## FrTl2Cl3 (I4/mmm), (100) surface, 4.7 Å film
DFT (PBEsol) results
electron affinity: 1.8 eV

## W3OsS4 (P-1)
hybrid DFT (HSE06) results
calculated band gap: 0.0 eV